DFT results

Formula	Space group	System	Theory	Remark	Minimum H ion energy to give the threshold recoil (for any lasting damage) [eV]	Minimum He ion energy to give the threshold recoil (for any lasting damage) [eV]	Minimum B ion energy to give the threshold recoil (for any lasting damage) [eV]	Minimum F ion energy to give the threshold recoil (for any lasting damage) [eV]	Minimum Ar ion energy to give the threshold recoil (for any lasting damage) [eV]	Minimum As ion energy to give the threshold recoil (for any lasting damage) [eV]
silicon	Fd-3m	recoil event initiated on the silicon sublattice, coordination 4 Si, 144-atom box, 0 K, recoil angle ≈3° to [110] and 37° to a PKA-to-neighbor bond vector, impact parameter b = 0.2 Å for Si 3.8 Å ahead	r²SCAN molecular dynamics	not checked against measurements; may be too low, as the damage wasn't relaxed; from the kinematics of one head-on collision with a free atom	102	31.4	17.1	14.2	14.1	17.3
aluminum oxide	-	recoil event initiated on the aluminum sublattice, α-Al2O3 structure type, 6 coordinating O atoms, supercell of 190 atoms at 0 K, momentum imparted along [0.05 0.95 -1 -0.04], 38° from the vector to a coordinating atom, O atom 4.3 Å ahead lying 0.8 Å off the recoil line	r²SCAN molecular dynamics	this method missed its lab check in oxides; from the kinematics of one head-on collision with a free atom	118	36.4	20.1	16.9	17.0	21.1
ordered Si0.5Ge0.5	F-43m	recoil event initiated on the germanium sublattice, coordination 4 Si, 144-atom box, 0 K, recoil angle ≈3° to [100] and 52° to a PKA-to-neighbor bond vector, impact parameter b = 1.8 Å for Si 4.2 Å ahead	r²SCAN molecular dynamics	not checked against measurements; from the kinematics of one head-on collision with a free atom	304	82.8	36.4	24.9	17.9	16.4